Simulation summary

Formula & Space group & System & Functional & Calculated widest gap near the Fermi level [eV] & Calculated gap between filled and empty levels [eV] \\
\hline
GaAlGeO$_5$ & No. 7 & neutral antisite germanium on the gallium sublattice (6-fold site), 32-atom cell & GGA-PBE & 2.291 & 0.000 \\